Si, Al interstitial (Alᵢ), charge +2, spin 1/2, about Td symmetry, nucleus: Si with 4 Si at 2.35 to 2.36 Å, 9.73 Å from the atom with the most spin, mean of 12 alike / PBEsol on HSE06 geometries (remark: another electronic state than HSE06's; not a gapped ground state in this method) / local spin population from Voronoi analysis: 0.005 electrons
initially bare α-Al2O3(0001), after adsorbing 7.3 HBr per nm², 1.37 nm² cell / r2SCAN+rVV10 (remark: a rebuilt layer, which a real surface needn't reach) / back-bond scission count per cell: 3
CH₂CHCHCH₂/Rh(211) / optB88-vdW//rev-vdW-DF2 (remark: the same calculation in rev-vdW-DF2 missed its lab check) / adsorption energy E_ads (negative = bound): -2.79 eV / formation energy (reference species: CH₄(g), H₂(g)): 1.91 eV
P63mc 4H-SiC with 0.781% substitution of Si by As (3.8×10²⁰ cm⁻³), periodic array of neutral dopants, site beside 4 C (quasi-cubic), at the undoped r2SCAN lattice, site symmetry 3m / r²SCAN (remark: not checked against measurements; another form is close in energy, and other methods may prefer it) / fractional change in the c lattice constant if the supercell were relaxed: 0.037 % / in-plane lattice strain (⊥ c) on relaxing the cell: 0.034 % / dopant lattice expansion coefficient β = (Δa/a)/N: 0.92 Å3 / computed E_g(strained) − E_g(unstrained) for the dopant-induced lattice strain alone: 0.000 eV
AlAs in F-43m, twin lamella three spacings thick on (111), both faces together / LDA on r2SCAN geometries / −eΔφ across the fault, going toward the cation face (φ = electrostatic potential): 0.045 eV
InAs (space group F-43m) doped with 6.6×10²⁰ cm⁻³ Se occupying 3.7% of the As sublattice, periodic array of neutral dopants, at the undoped r2SCAN+rVV10 lattice, no spin-orbit coupling / TASK on r2SCAN geometries (remark: not checked against measurements; the sampled k-points may miss some valleys) / E_F relative to the CB edge: 1.296 eV
Zn replacing Hf near the interface of an amorphous HfO₂ layer on amorphous In₃GaZn₂O₈, 5.8 Å into the amorphous HfO2 from interface 2, at a site bonded to 6 O / r²SCAN (remark: one site in one model; a metastable level in HSE06; the same calculation in HSE06 missed its lab check) / 0/-1 CTL referenced to the VBM of amorphous In₃GaZn₂O₈: 0.34 eV / -1/-2 CTL referenced to the VBM of amorphous In₃GaZn₂O₈: 0.44 eV
wurtzite GaN in P63mc, interstitial N, charge +2, spin 1/2, about C1 symmetry, nucleus: Ga with 4 N at 1.88 to 2.05 Å, 2.7 Å from the atom with the most spin / HSE06 (remark: the isotropic part lacks core polarization) / A_iso(⁶⁹Ga): 62.4 MHz / dipolar hyperfine coupling T(⁶⁹Ga) (A∥ = A_iso + 2T): 20.0 MHz
the Σ37 (610)[001] symmetric tilt grain boundary in CsCl-type IrAl / r²SCAN / minimum Al–Al separation: 2.61 Å / nearest-neighbor Al-Ir distance (shortest): 2.46 Å / minimum Ir–Ir separation: 2.61 Å
the aqueous cleavage of the Si-O bond of Si(OH)3-OZr(OH)3 (a cluster model of a silicate of Zr) by acid hydrolysis with H3O⁺, 3 further explicit waters, etchant at 1 mol/L, associative path / r2SCAN-D4/SMD//B3LYP-D4 (remark: this method missed its lab check; the change with temperature is unreliable; the metal has fewer neighbors than in many solids, so may react far more easily than its film; the metal may hold too few waters; forms with a further bridge, which can be much lower, were left out) / base-10 logarithm of the per-bond Eyring rate in s⁻¹ at 80 °C and an etchant concentration of 1 mol L⁻¹: 1.7 / base-10 logarithm of the per-bond Eyring rate in s⁻¹ at 160 °C and an etchant concentration of 1 mol L⁻¹: 3.6
oxidative attack of H₂SO₅ on the Si–Si bond of SiH₂(SiH₃)–SiH₃ (a cluster representing silicon) in water, 3 further explicit waters, etchant at 1 mol/L, its parts already together, one-step oxidation / LC-ωPBE-D3(BJ)/SMD//B3LYP-D4 (remark: this method missed its lab check) / Gibbs energy of activation at 25 °C taken as the largest increase from the reactants or any preceding minimum: 154.3 kJ/mol / log10 of the Eyring rate constant per bond (s⁻¹) at 25 °C and 1 M preassociated etchant: -14.2
ZnF₂/W(110) / rev-vdW-DF2 (remark: an adsorbate has partly split; some starts fell apart, so it may be short-lived) / shortest Zn–W bond length between adsorbate and surface: 2.56 Å / shortest F–W bond length between adsorbate and surface: 2.01 Å / r_max(Zn–F), adsorbate-internal bonds: 2.26 Å
gas-phase reaction SiH(NMe2)3 + NH3 → SiH(NH2)(NMe2)2 + HNMe2 / ωB97M-V//PBE0-D3(BJ) (remark: not checked against measurements) / 298 K reaction enthalpy: 5.6 kJ/mol / reaction Gibbs energy, Δ_rG, at T = 298 K and p = 1 bar: -2 kJ/mol / reaction Gibbs energy, Δ_rG, at T = 500 K and p = 1 bar: -7 kJ/mol / reaction Gibbs energy, Δ_rG, at T = 700 K and p = 1 bar: -13 kJ/mol
CdF2(111), reaction Cd(CH3)* + F* → Cd vacancy + CdF(CH3)(g) at a top Cd atom (originally bonded to 7 F), 1.50 nm² cell / r2SCAN+rVV10 (remark: not checked against measurements; a state may be metastable) / E_des of the etch product: 3.11 eV
amorphous phase of In-Ga-Zn-O with 3:1:2 cation stoichiometry, In atom (bonded to 5 O at 2.05 to 2.31 Å), defect-free, quenched sample 5 / HSE06 on r2SCAN geometries (remark: such values missed their lab check, which had only other elements; a learned potential made the glass) / ¹¹⁵In NQCC (C_Q): -297 MHz
the gas-phase dissociation SiCl2(thf) → SiCl(thf) + Cl, thf: tetrahydrofuran / r2SCAN-D4//ωB97X-D3(BJ) (remark: not checked against measurements) / D_0: 4.39 eV
the reaction CH2C(C)C* → CH2CC* + C* on Ru(0001) / r2SCAN+rVV10//rev-vdW-DF2 (remark: not checked against measurements) / reaction energy for separately adsorbed reactants and products: -0.77 eV
organosilicate glass (SiCOH) with CH3/Si = 1/3 (Si₃₀C₁₀O₅₅H₃₀ model), one H2O molecule, at one cell's bottleneck, centred 0.85 Å from the nearest atom of the undisturbed glass, closest contact H to O 1.95 Å / r2SCAN on r2SCAN+rVV10 geometries (remark: not checked against measurements; the glass is a bond-switching model; a lower path may be missing) / permeation barrier (highest point on the lowest-barrier path through the glass, relative to the free gas): 0.18 eV / E_a for diffusion (highest transition state on the easiest route through the glass vs. the most stable site): 0.53 eV
gaseous AlHMeCl, name: chlorohydrido(methyl)aluminium / binary-encounter-Bethe (BEB) theory on Hartree-Fock orbitals with an ωB97M-V threshold (remark: not checked against measurements) / k_iz (Maxwellian, T_e = 2 eV): 1.8e-16 m³/s / k_iz (Maxwellian, T_e = 3 eV): 1.7e-15 m³/s / k_iz (Maxwellian, T_e = 5 eV): 1.2e-14 m³/s / k_iz (Maxwellian, T_e = 10 eV): 6.7e-14 m³/s
InGaZnO₄ quenched into the amorphous state at 3 K ps⁻¹, O atom (bonded to 2 In, 1 Ga and 1 Zn at 2.04 to 2.19 Å), defect-free, quenched sample 5 / HSE06 on r2SCAN geometries (remark: such values missed their lab check; a learned potential made the glass; the sign means little, as η is near 1) / ¹⁷O QCC (C_Q): -2.79 MHz
gaseous IrO2Cl⁻, doublet, anion of: chlorodioxoiridium / ωB97X-D3(BJ) / ZPE correction: 0.177 eV
CO adsorbed on fluorinated monoclinic HfO2(-111), with 18.3 F per nm², coverage 0.76 per nm², intact / RPA@PBEsol//r2SCAN+rVV10 (remark: not checked against measurements; the surface is metastable, as it has a lower form) / adsorption energy (negative if bound): -0.25 eV
the gas-phase dissociative ionization e⁻ + CF3C≡CH → CF2CCH + F⁺ + 2 e⁻, parent molecule: 3,3,3-trifluoropropyne / ωB97M-V//ωB97X-D3(BJ) / thermochemical threshold at 0 K: 22.39 eV
gas-phase dissociation SnPhCl3⁺ → SnCl3 + Ph⁺ / ωB97M-V//ωB97X-D3(BJ) (remark: not checked against measurements) / energy of dissociation at 0 K: 1.92 eV
gas-phase dissociation SiMe3(acac)⁺ (in loosely held pieces) → SiMe3⁺ + acac, acac: acetylacetonato / ωB97M-V//ωB97X-D3(BJ) (remark: not checked against measurements) / energy of dissociation at 0 K: 3.14 eV
reaction CrO₂Cl(NH₂)(g) + e⁻ → CrO₂(NH₂)⁻(g) + Cl(g) / ωB97M-V//ωB97X-D3(BJ) (remark: not checked against measurements; unsure, as CCSD(T) disagrees; the double hybrid and the other functionals disagree) / thermochemical threshold at 0 K: 0.52 eV
gas-phase DI process e⁻ + Si(SiH₃)₂ → 2e⁻ + Si(SiH₃)⁺ + SiH₃ / ωB97M-V//ωB97X-D3(BJ) (remark: not checked against measurements) / thermochemical threshold at 0 K: 10.22 eV
densified amorphous SiO2, one CO molecule, at one cell's lowest site, centred 2.42 Å from the nearest atom of the undisturbed glass, closest contact C to O 2.60 Å, at rest / r2SCAN+rVV10 (remark: the glass is a bond-switching model) / highest harmonic normal-mode frequency of the gas species with the glass network fixed: 2200 cm^-1 / ω_harm of the guest (2nd highest mode, fixed host): 270 cm^-1 / harmonic vibrational frequency of the guest's 3rd highest mode with the glass atoms frozen: 220 cm^-1 / 4th highest harmonic vibrational wavenumber of the guest in the rigid glass: 140 cm^-1 / 5th highest harmonic vibrational wavenumber of the guest in the rigid glass: 120 cm^-1 / 6th highest harmonic vibrational wavenumber of the guest in the rigid glass: 100 cm^-1
reaction Ni(acac)2* → Ni(acac)* + acac* on Al/Ni-terminated NiAl(110) precovered with 12.2 Al per nm², 1.64 nm² cell, acac: acetylacetonate / harmonic transition-state theory on RPBE//rev-vdW-DF2 (remark: the barrier may be far too high, as the path may not begin at the reactant's lowest pose; the saddle has no imaginary mode on a rigid slab; the saddle is mainly another motion than the bond's breaking; may be too fast, as any rise to the separated fragments isn't counted) / log10 of the reactive sticking coefficient at 300 °C: -8.0
reaction Ir(cod)(Cp)* + O* → Ir(cod)* + cyclo[CH(O)CHCHCHCH]* on Ir(211), cod: 1,5-cyclooctadiene / r2SCAN+rVV10//rev-vdW-DF2 (remark: the same calculation in rev-vdW-DF2 missed its lab check; the path may rise further; a much lower path may exist; only an estimate, as no saddle converged) / transition-state energy relative to the separately adsorbed reactants: 1.69 eV
otherwise clean Si(001)-2×1, with its top layer of Ge, reaction BH* → B* + H* (decomposition of an adsorbed fragment; the group's H moves to a surface Ge atom that is three or more bonds from its site) bridging neighbouring atoms of two dimers in one row (Ge and Ge), 2.36 nm² cell / transition-state theory on HSE06-D3(BJ)//r2SCAN+rVV10 (remark: r2SCAN+rVV10 missed its lab check on barriers; a lower path may exist; a spin crossing wasn't calculated; a state with two lone dangling bonds may have a lower, spin-polarized form; the reference surface relaxed to a lower form; the surface rearranged as it relaxed) / log10 of the rate constant in s⁻¹ at 400 °C: -6.9 / log10 of the rate constant in s⁻¹ at 600 °C: -2.2 / log10 of the rate constant in s⁻¹ at 800 °C: 0.8 / log10 of the rate constant in s⁻¹ at 1000 °C: 2.8
the first intermediate in the aqueous cleavage of the Ge-Si bond of Ge(OSiH3)3-SiH3 (a cluster model of SiGe under its native oxide) by HF2⁻, 3 further explicit waters, etchant at 1 mol/L, associative path; at this point: adduct / B3LYP-D4/C-PCM / Ge-Si bond distance (bond to the leaving group): 2.385 Å / Ge–F bond distance (new bond): 2.003 Å / bond angle between the newly attached and departing groups: 85 °